Simulation summary

compound, system, functional, remark, result
"O vacancy in the near-interface region of the SiO2/4H-SiC stack with polar interfaces, model 3", "SiO2/4H-SiC interface #2 (C-face, (000-1)), 5.2 Å on the amorphous SiO2 side, bonded to 2 Si", HSE06, one site in one model, "total spin magnetic moment (q = 0) 0.00 μ_B; d(Si–Si), shortest across the vacancy in the 0 charge state 2.55 Å"
defect-free freestanding graphene with one F atom on it, at the saddle point for passage through the sheet, rev-vdW-DF2 on r2SCAN+rVV10 geometries, bonds of the sheet break open, net magnetic moment 0.92 μ_B
complex of one oxygen vacancy and 2 fluorine atoms near the interface of Al2O3 on Ge(001), "in amorphous Al2O3, 0.4 Å from interface 1, where the upper (001) face of Ge meets Al2O3", HSE06, one site in one model, total spin magnetic moment (q = 0) 0.00 μ_B
hydrogen interstitial (H_i) in the vicinity of the monolayer MoS2/a-SiO2 interface, "0.4 Å from interface 1 on the monolayer MoS2 side, q = +1: bonded to 1 O, q = -1: bonded to 1 S", HSE06+D3(BJ), one site in one model; its depth differs with its charge, "total spin magnetic moment (q = +1) 0.00 μ_B; nearest-neighbour distance of the H atom (H–O), q = +1 0.968 Å; IAO atomic charge of H for the defect in charge state +1 0.48 e"
F on N's site with added H near the interface of Al2O3 on GaN(0001), "6.2 Å deep in GaN, interface 1, Ga-face (0001) GaN/Al2O3", HSE06, one site in one model; its depth differs with its charge, "total spin magnetic moment (q = +2) 1 μ_B; largest Hirshfeld-projected spin on any one atom, an Ga atom, charge state +2 0.35 μ_B"
one carbon atom on free-standing monolayer hexagonal BN with a six-atom pore (one missing hexagon), in the landing configuration, rev-vdW-DF2 on r2SCAN+rVV10 geometries, -, net magnetic moment 2 μ_B
substitutional F on the Se site in a freestanding puckered GeSe monolayer, -, HSE06, "such sites, shapes and spins missed their lab check", net spin polarization N_↑ − N_↓ in the -1 charge state 0.0 μ_B; minimum F–Ge distance for defect charge -1 1.82 Å; net Bader charge of F in the -1 charge state -0.79 e; net spin polarization N_↑ − N_↓ in the -2 charge state 1 μ_B; minimum F–Ge distance for defect charge -2 1.81 Å; net Bader charge of F in the -2 charge state -0.79 e
V_Ge near the interface of SiO2 on strain-relaxed Si0.25Ge0.75(001), "3.3 Å into Si0.25Ge0.75 from interface no. 2, site having 3 Ge and 1 Si atoms as bonding partners", HSE06, one site in one model; the defect moves or rebonds away from this site; its rebonding leaves an atom further out short of a bond, "total spin magnetic moment (q = -4) 0.00 μ_B; minimum cross-vacancy Si-Ge distance, q = -4 2.42 Å"